{"formula": "short-circuited RuO2(100)/ZrO2(001)/RuO2(100) capacitor with O-terminated electrodes and monoclinic P21/c ZrO2", "case": "8 cation planes thick, clamped to the polar phase's lattice, twofold axis a along the polar phase's long axis, rutile RuO2 strained to fit the film, abrupt single-domain model", "xc": "RPBE on r²SCAN+rVV10 geometries", "remark": "not checked against measurements; an electrode reconstructed; an energy is sensitive to spin; an electrode reconstructed in the reference capacitor; the film didn't stay polar in the reference capacitor", "energy relative to the same capacitor with a film that started polar [meV per formula unit]": -31}